DFT results

diamond cubic Si in Fd-3m, Bi on Si's site next to Pt on Si's site, net spin 0 μB at charge +1 and 1 μB at charge 0 by HISS (remark: the spin is unsure) => mass-weighted displacement ΔQ between charge states +1 and 0 8.13 amu^½ Å, max. atomic displacement, +1/0 0.39 Å